Zn2SeS (P-4m2) by r²SCAN => elastic constant C11 124 GPa, elastic constant C12 32.8 GPa, elastic constant C13 58.2 GPa, elastic constant C33 98.3 GPa, elastic constant C44 44.9 GPa, elastic constant C66 20.1 GPa
MgO4Zn3 (Pmn21) by r²SCAN => elastic constant C11 207 GPa, elastic constant C12 122 GPa, elastic constant C13 108 GPa, elastic constant C22 206 GPa, elastic constant C23 108 GPa, elastic constant C33 205 GPa
GeO4Sn (I41md) by r²SCAN => elastic constant C11 434 GPa, elastic constant C12 6.0 GPa, elastic constant C13 160 GPa, elastic constant C33 514 GPa, elastic constant C44 116 GPa, elastic constant C66 39.0 GPa
AlCuFeO4 (P21) by r2SCAN+U and HSE06 => elastic constant C44 95.9 GPa, elastic constant C55 50.8 GPa, elastic constant C66 100 GPa, elastic constant C15 8.6 GPa, elastic constant C25 -16.3 GPa, elastic constant C35 19.8 GPa
Bi2CaSrZn (Cmc21) by r2SCAN+rVV10 and r2SCAN => elastic constant C44 15.2 GPa, elastic constant C55 28.3 GPa, elastic constant C66 38.6 GPa
GeMg2N4Si (Pmn21) by r²SCAN => elastic constant C44 109 GPa, elastic constant C55 81.1 GPa, elastic constant C66 52.3 GPa
Ca3Fe2N4 (Imm2) by r2SCAN and HSE06 => elastic constant C11 132 GPa, elastic constant C12 68.7 GPa, elastic constant C13 32.3 GPa, elastic constant C22 191 GPa, elastic constant C23 75.6 GPa, elastic constant C33 96.6 GPa
Ba2ZnTe2F2 (P-4m2) by r2SCAN+rVV10 and r2SCAN => elastic constant C11 93.0 GPa, elastic constant C12 24.4 GPa, elastic constant C13 37.4 GPa, elastic constant C33 50.1 GPa, elastic constant C44 33.3 GPa, elastic constant C66 24.4 GPa
Cd2SSe2Zn (Cmc21) by r2SCAN+rVV10 and r2SCAN => elastic constant C11 89.4 GPa, elastic constant C12 52.8 GPa, elastic constant C13 43.5 GPa, elastic constant C22 88.4 GPa, elastic constant C23 43.2 GPa, elastic constant C33 98.9 GPa
Al5Sb3Te3 (Pmm2) by r2SCAN+rVV10 and r2SCAN => elastic constant C11 87.3 GPa, elastic constant C12 13.2 GPa, elastic constant C13 28.0 GPa, elastic constant C22 86.1 GPa, elastic constant C23 28.6 GPa, elastic constant C33 60.7 GPa
Mg4SSe3 (Pmn21) by r2SCAN+rVV10 and r2SCAN => elastic constant C44 16.3 GPa, elastic constant C55 16.4 GPa, elastic constant C66 16.9 GPa
Ba2Cu2F2SSe (P4mm) by r²SCAN => elastic constant C11 112 GPa, elastic constant C12 32.3 GPa, elastic constant C13 49.3 GPa, elastic constant C33 85.1 GPa, elastic constant C44 31.2 GPa, elastic constant C66 20.5 GPa